Calculated properties

amorphous ZrO2 on amorphous Al2O3, interstitial H (charge -1; 2.0 Å into the amorphous ZrO2 from the interface; nearest its centre are H at 0.0 Å, Zr at 2.0 Å and Zr at 2.0 Å) in a stack | PBEsol on HSE06 geometries (remark: atoms' shifts narrowly missed their lab check; one small model of the interface) | initial-state O 1s binding-energy shift caused by the defect (one atom 3.6 Å from the defect's centre): -0.17 eV | initial-state Zr 3d binding-energy shift caused by the defect (one atom 3.7 Å from the defect's centre): -0.15 eV | initial-state Al 2p binding-energy shift caused by the defect (one atom 3.7 Å from the defect's centre): -0.11 eV
α-cristobalite SiO2(101) with 4.9 × 10¹⁴ Si-CH3 cm⁻², etch step (*O)3Si(CH3) + HF(g) + NH3(g) → (*O)2SiF(CH3) + *OH + NH3(g) (HF breaking the Si-O back bond, with NH3 as the proton's relay), 1.63 nm² cell | rev-vdW-DF2//r2SCAN+rVV10 (remark: r2SCAN+rVV10 missed its lab check on barriers; the saddle may be that of another motion) | activation barrier (from the adsorbed state): 1.11 eV | transition-state energy (relative to the separated reactants): 0.14 eV | reverse barrier (from the adsorbed products): 0.23 eV | overall barrier (largest rise from any state to a later one, desorption included): 1.11 eV
atomic H adsorbed on Ru(10-15) precovered with 1.8 dmbd per nm², 1.69 nm² cell, dmbd: 2,3-dimethylbutadiene | optB88-vdW//rev-vdW-DF2 (remark: the same calculation in rev-vdW-DF2 missed its lab check on clean surfaces; the clean surface's cell may differ in width) | change in adsorption energy from the clean surface (positive if weaker): 0.01 eV
bare alpha-Al2O3 (0001), surface O atom (bonded to 5 Al; 2.2 Å below the adsorbate-free surface's top heavy atom; one of 2 alike) beside intact adsorbed SnCl4, coverage 0.73 per nm² | r2SCAN ΔSCF on r2SCAN+rVV10 geometries (remark: its lab check passed, but had no case like this; partly dissociated, with a bond stretched by over 18%; at best metastable, as a reacted form is lower) | core-level O 1s binding energy (from the vacuum level of the adsorbate-free surface, calibrated to one measured line): 535.73 eV | core-level O 1s binding-energy shift (relative to the substrate's own line): 0.39 eV | initial-state part of the O 1s shift (relative to the substrate's own line): 0.45 eV | final-state (screening) part of the O 1s shift (relative to the substrate's own line): -0.06 eV
bare W(110), band of the symmetric W-O stretch of O bonded to Mo and two W (mixed with the Mo-O stretch of O bonded to Mo and two W; one mode per cell) at the reacting site after the step MoO2Cl2 → MoO2Cl* + Cl*, 1.1 nm² cell | DFT-PBEsol (remark: such values missed their lab check in r2SCAN+rVV10; the product may have lower forms) | harmonic wavenumber: 444 cm-1
zinc-blende Si0.5Ge0.5 (space group F-43m), Ni on the Si site, an ordered alloy, charge -1, spin 1/2, about Cs symmetry, nucleus: Ni with 4 Ge at 2.29 to 2.35 Å, part of the defect and with the most spin | DFT-HSE06 (remark: transition-metal guests' couplings missed their lab check; not the lowest state that a search found; not HSE06's ground state; the orbital term is left out, and may be large) | axial ⁶¹Ni hyperfine coupling b (A∥ = a + 2b): 36.5 MHz
Mo3Si (space group Pm-3n), bromine trapped by the molybdenum vacancy, Br next to 6 Mo and 3 Si | DFT-r2SCAN (remark: rough, from a coarse k-mesh) | relaxation volume: 6.0 Å³
gaseous SnF(dmamp), name: (1-dimethylamino-2-methyl-2-propoxo)fluorotin | binary-encounter-Bethe (BEB) theory on Hartree-Fock orbitals with an ωB97M-V threshold (remark: this method missed its lab check) | peak total electron-impact ionization cross section: 22.6 Å²
cubic Dy2O3, Mg in an interstitial position, with the pure elements as reservoirs | DFT-HSE06 (remark: a lower state may be missing; the guest's 4f shell is frozen; not checked against measurements) | formation energy with Fermi level at valence band top (charge +2): -5.45 eV
amorphous Ga-Zn oxide (Ga:Zn = 1:5), O atom (bonded to 1 Ga and 3 Zn; 2.14 Å from the defect) at interstitial H (charge -1; as a hydroxyl; nearest metals Zn at 2.4 Å, Zn at 2.4 Å, Zn at 2.5 Å, Ga at 2.6 Å and Zn at 2.8 Å) | LAK on r2SCAN geometries (remark: such values missed their lab check; a learned potential made the glass; metals trap two of the electrons, and in HSE06 such forms are almost never as stable as charge +1) | quadrupole coupling C_Q of ¹⁷O: 2.52 MHz
Si(110) slab with H atoms on the remaining surface sites, band of the Si-Cl stretch of Cl bonded to Si (mixed with the motion of the slab's own bonds; 3 modes per cell) at the reacting site after the step SiH2Cl2(g) → SiH2Cl* + Cl* (at two bonded surface atoms (bare Si and bare Si)), 1.3 nm² cell | r2SCAN+rVV10 (remark: the product may have lower forms) | harmonic wavenumber of the band's lowest mode: 491 cm-1 | harmonic wavenumber of the band's highest mode: 544 cm-1 | harmonic wavenumber (as seen by a field normal to the surface): 542 cm-1 | harmonic wavenumber (as seen by a field parallel to the surface): 528 cm-1
3C-SiC (space group F-43m), Na on C's site, charge +2, 1 unpaired electron, Na relaxed off the site, no free-carrier scattering, 1e20 defects/cm³ | PBEsol (partly with r2SCAN force constants) + T-matrix and Boltzmann transport (remark: the same calculation in r2SCAN missed its lab check on dopants that give free carriers; the defect's scattering is probably a little low; leaves out scattering by the defect's spin or reorientation; from a small supercell, whose images affect the defect strongly; rough, as an atom is too loosely held to be harmonic) | mean phonon-defect scattering rate (2 THz): 0.74 ns⁻¹ | mean phonon-defect scattering rate (3 THz): 20 ns⁻¹ | mean phonon-defect scattering rate (4 THz): 56 ns⁻¹ | mean phonon-defect scattering rate (6 THz): 120 ns⁻¹ | mean phonon-defect scattering rate (8 THz): 150 ns⁻¹ | mean phonon-defect scattering rate (12 THz): 140 ns⁻¹
reaction Ir(MeCp)(cod)* → Ir(MeCp)* + cod* on Ir(111) precovered with 5.6 CO per nm², 1.61 nm² cell, cod: 1,5-cyclooctadiene | rev-vdW-DF2 (remark: this method missed its lab check on clean surfaces' barriers; a lower path, on which other bonds change too, may exist; DFT didn't follow the whole path) | activation barrier from the adsorbed reactant: 1.98 eV | energy of the transition state relative to the gas-phase reactant: 0.87 eV
first transition state in the aqueous cleavage of the W-N bond of WO2(OH)-NHWO2OH (a cluster model of the oxidised surface of a nitride of W) by HF with H3O⁺, 3 further explicit waters, etchant at 1 mol/L, its parts already together, a path on which the metal first binds the new group; at this point: W-F forms and H transfer | ωB97M-V/SMD//B3LYP-D4 | W-N Wiberg bond order (bond to the leaving group): 0.48 | intrinsic atomic orbital charge on the central W: 2.04 e | intrinsic atomic orbital charge on the leaving N: -0.94 e | W-F Wiberg bond order (forming bond): 0.19
m-ZrO2, Mg on the Zr site neighboring F on the O site, charge 0, spin 1/2, on the O site with 3 Zr at a mean 2.09 Å, about C1 symmetry, nucleus: O with 2 Zr at 2.01 to 2.02 Å and 1 Mg at 2.15 Å, 2.73 Å from the atom with the most spin | DFT-HSE06 (remark: this charge is never the stable one) | principal ¹⁷O hyperfine value (smallest in size): 0.04 MHz | principal ¹⁷O hyperfine value (middle in size): 0.18 MHz | principal ¹⁷O hyperfine value (largest in size): -16.5 MHz | core-polarization part of the isotropic ¹⁷O hyperfine coupling: 4.45 MHz
Ge-I, substitutional N impurity neighboring a substitutional Al impurity, at the measured lattice, charge -1, spin 1/2, about Cs symmetry, nucleus: N with 1 Al at 1.90 Å and 2 Ge at 1.94 to 1.95 Å, part of the defect, 2.87 Å from the atom with the most spin | DFT-HSE06 (remark: this charge is never the stable one) | isotropic ¹⁴N hyperfine coupling a: 52.7 MHz | axial ¹⁴N hyperfine coupling b (A∥ = a + 2b): 5.72 MHz | net spin on the atom (in its Voronoi cell): 0.137 electrons | net s spin on the atom (in its PAW sphere): 0.018 electrons | net p spin on the atom (in its PAW sphere): 0.081 electrons
decomposition of surface-bound MoO2Cl2 to surface-bound MoO2Cl and Cl on Mo(110) with 14.3 coadsorbed Al atoms per nm², 1.12 nm² cell | RPBE//rev-vdW-DF2 | energy of the transition state relative to the gas-phase reactant: -1.71 eV | energy of the transition state less that on the clean surface, both relative to the gas: 0.69 eV
2H-AlN, vacancy on the N sublattice neighboring S on the N site, charge -1, spin 1/2, about C1 symmetry, nucleus: N with 4 Al at 1.86 to 1.97 Å, 4.7 Å from the atom with the most spin | PBEsol on HSE06 geometries | isotropic ¹⁴N hyperfine coupling a: 22.4 MHz | axial ¹⁴N hyperfine coupling b (A∥ = a + 2b): 1.72 MHz | quadrupole coupling eQVzz/h of ¹⁴N: -0.42 MHz | net spin on the atom (in its Voronoi cell): 0.043 electrons
hydroxylated cubic bixbyite Y2O3(111) (3.1 bridging OH/nm²), surface O atom (bonded to 3 Y, and to Mo of the adsorbate; 0.8 Å below the adsorbate-free surface's top heavy atom) beside reacted MoO2Cl2 (split into ClMoO2 (on O and Y) and Cl (on Y)), coverage 0.52 per nm² | r2SCAN+rVV10 (remark: other products may be lower) | shortest bond length O-Y: 2.24 Å | longest bond length O-Y: 2.61 Å | bond length O-Mo (to the adsorbate): 1.94 Å
bare (010) face of beta-Ga2O3, N atom (bonded to 2 C and Si, and to Ga of the surface; one of 2 alike) of intact adsorbed SiMe2(NMe2)2, coverage 0.73 per nm² | r2SCAN ΔSCF on r2SCAN+rVV10 geometries (remark: its lab check passed, but had no case like this; the surface is metastable, as it has a lower form; at best metastable, as a reacted form is lower) | core-level N 1s binding energy (from the vacuum level of the adsorbate-free surface, calibrated to one measured line): 406.04 eV
amorphous ternary oxide containing indium and zinc in a mole ratio of 1 to 2, O atom (bonded to 3 In and 1 Zn; 3.68 Å from the defect) at interstitial H (charge -1; as H on metal; nearest metals Zn at 1.7 Å, Zn at 2.0 Å, In at 2.0 Å, In at 2.8 Å and Zn at 3.3 Å) | HSE06 on r2SCAN geometries (remark: such values missed their lab check; a learned potential made the glass; it may ionize in a larger cell; usually not the lowest form at this charge) | quadrupole coupling C_Q of ¹⁷O: -2.73 MHz
Ti2CN (space group I41/amd), Nb diffusing interstitially, an ordered alloy | RPBE on r2SCAN geometries (remark: not checked against measurements) | migration barrier (along [010]): 1.55 eV | migration barrier (in all three dimensions): 2.19 eV | solution energy at the highest saddle (against bulk Nb): 10.17 eV | energy of the true interstitial above the lowest form, where it takes a host atom's site: 1.08 eV | migration barrier as a true interstitial, never resting on a host atom's site: 1.11 eV
third intermediate in the aqueous cleavage of the Si-O bond of SiF3-OAl(OH)3⁻ (a cluster model of a silicate of Al) by HF2⁻, 3 further explicit waters, etchant at 1 mol/L, associative path; at this point: adduct | ωB97M-V/SMD//B3LYP-D4 (remark: continuum solvation is poor at so high a charge) | Si-O Wiberg bond order (bond to the leaving group): 0.41 | intrinsic atomic orbital charge on the central Si: 1.98 e | intrinsic atomic orbital charge on the leaving O: -0.85 e
the reaction CCHCHCHCO* → CHCHCHC* + CO* on Pt(111) | rev-vdW-DF2 (remark: not checked against measurements) | reaction energy (each species adsorbed separately): -0.48 eV